Crystal  Symmetry  Case  measured  Functional  Remark  Result
Ga$_{2}$In$_{2}$N$_{3}$Sb  Amm2  -  -  PBEsol+D3(BJ)  doubtful  electronic density of states near the Fermi level (within about 0.2 eV) 0.159 states/eV per atom
InHf$_{2}$S  R3m  constrained to the Ti$_{2}$InS lattice  -  GGA-PBEsol  -  electronic density of states near the Fermi level (within about 0.2 eV) 0.407 states/eV per atom; average Fermi velocity 4.958 10⁵ m/s; direction-averaged Drude plasma frequency 4.157 eV; intraband plasma frequency ω$_{p}$ (E ∥ ab) 4.745 eV; free-carrier plasma energy in the c direction 2.608 eV; orientationally averaged ρλ figure of merit 15.01 10⁻¹⁶ Ω m²
bcc Na  -  biaxially strained by -1.5% in the (111) plane  -  HISS  -  electronic density of states near the Fermi level (within about 0.2 eV) 0.411 states/eV per atom; average Fermi velocity 12.08 10⁵ m/s
GaV$_{3}$  Pm$\bar{3}$n  constrained to the Nb$_{3}$Ga lattice  -  r²SCAN  -  electronic density of states near the Fermi level (within about 0.2 eV) 1.210 states/eV per atom; near-E$_{F}$ spin polarization -42.03 %; maximum local spin moment 0.699 μB
B2 MnZn  -  constrained to the TaMn lattice  unstrained Mn0.50Zn0.50 (alloy, β1, CsCl type, Pm-3m): ordered moment = 3.4 μB (for Mn, canted, total Mn moment, neutron diffraction)  GGA-PBEsol  -  electronic density of states near the Fermi level (within about 0.2 eV) 0.607 states/eV per atom; average Fermi velocity 3.215 10⁵ m/s; near-E$_{F}$ spin polarization -2.78 %; maximum local spin moment 3.066 μB
MoHf$_{4}$  I4/m  -  -  HSE12s  -  electronic density of states near the Fermi level (within about 0.2 eV) 0.899 states/eV per atom
Zr$_{3}$ZnN  Pmmm  -  -  GGA-PBEsol  -  electronic density of states near the Fermi level (within about 0.2 eV) 0.627 states/eV per atom; direction-averaged Drude plasma frequency 3.643 eV; orientationally averaged ρλ figure of merit 14.54 10⁻¹⁶ Ω m²
NiAs-type ScTe  -  uniaxial [11$\bar{2}$0] strain of +3%  -  TM  -  electronic density of states near the Fermi level (within about 0.2 eV) 0.786 states/eV per atom; uniaxial tensile stress (negative in compression) 1.978 GPa
Hf4ZrN4  I4/m  -  -  TM  -  electronic density of states near the Fermi level (within about 0.2 eV) 0.419 states/eV per atom
ZrHf$_{3}$C  Pm$\bar{3}$m  -  -  GGA-PBEsol  -  electronic density of states near the Fermi level (within about 0.2 eV) 1.249 states/eV per atom; modulus of rigidity (Hill average) 63.85 GPa; aggregate Young's modulus Y (VRH) 167.1 GPa; stiffness matrix element C11 228.2 GPa; stiffness matrix element C12 103.7 GPa; stiffness matrix element C44 64.93 GPa
BiHfTi$_{2}$  P4/mmm  constrained to the Ti$_{2}$TaBi lattice  -  WC  -  electronic density of states near the Fermi level (within about 0.2 eV) 1.133 states/eV per atom; average Fermi velocity 2.293 10⁵ m/s
MgNi3Ag2  P-3m1  -  -  SCAN  -  electronic density of states near the Fermi level (within about 0.2 eV) 0.597 states/eV per atom
Pt2CdB  P-3m1  -  -  GGA-PBEsol  -  electronic density of states near the Fermi level (within about 0.2 eV) 0.226 states/eV per atom; average Fermi velocity 6.808 10⁵ m/s; direction-averaged Drude plasma frequency 5.165 eV; intraband plasma frequency ω$_{p}$ (E ∥ ab) 4.179 eV; free-carrier plasma energy in the c direction 6.715 eV; orientationally averaged ρλ figure of merit 17.35 10⁻¹⁶ Ω m²
TiPt4Al3  P4/mmm  -  -  GGA-PBEsol  -  electronic density of states near the Fermi level (within about 0.2 eV) 0.480 states/eV per atom
Sn$_{2}$CuAu$_{2}$Co  Immm  uniaxial [100] strain of +1.5%  -  TASK  not the ground state; doubtful: the run may have ended in a false, metastable or unconverged electronic or spin state  electronic density of states near the Fermi level (within about 0.2 eV) 0.553 states/eV per atom; near-E$_{F}$ spin polarization -51.47 %; maximum local spin moment 1.717 μB
ZnZr3  Pmmn  on the lattice of MgZr3  -  MS-PBEl  -  electronic density of states near the Fermi level (within about 0.2 eV) 0.999 states/eV per atom
MoAs$_{2}$  C2/m  biaxially strained by +1.6% in the (001) plane  -  HSE  -  electronic density of states near the Fermi level (within about 0.2 eV) 0.217 states/eV per atom; ΔE vs. the undeformed cell 8.481 meV/atom; mean biaxial stress (tension positive) 5.029 GPa
Ti4AuZn  P4/mmm  -  -  HSE  -  electronic density of states near the Fermi level (within about 0.2 eV) 0.470 states/eV per atom
L1₂-ordered AgPt$_{3}$  -  uniaxial [110] strain of +2%  -  HSE  -  electronic density of states near the Fermi level (within about 0.2 eV) 0.641 states/eV per atom; average Fermi velocity 5.444 10⁵ m/s; ΔE vs. the undeformed cell 2.617 meV/atom; uniaxial tensile stress (negative in compression) 2.502 GPa
HgBaAsH  P4/nmm  -  -  LDA  -  electronic density of states near the Fermi level (within about 0.2 eV) 0.139 states/eV per atom
SrCa2Ga4  Immm  +3.6% biaxial strain in the (001) plane, other dimensions held  -  GGA-PBEsol  -  electronic density of states near the Fermi level (within about 0.2 eV) 0.607 states/eV per atom; ΔE vs. the undeformed cell 19.04 meV/atom; mean biaxial stress (tension positive) 2.966 GPa
MoPdGe  P-62m  on the lattice of TiPdGe  -  HSE  -  electronic density of states near the Fermi level (within about 0.2 eV) 0.603 states/eV per atom
Hf2SiO  P63/mmc  +1% biaxial strain in the (0001) plane  -  HSE  -  electronic density of states near the Fermi level (within about 0.2 eV) 0.260 states/eV per atom; ΔE vs. the undeformed cell 2.357 meV/atom; mean biaxial stress (tension positive) 2.537 GPa
CuV  P4/nmm  16 GPa  -  r²SCAN  -  electronic density of states near the Fermi level (within about 0.2 eV) 1.068 states/eV per atom; average Fermi velocity 2.541 10⁵ m/s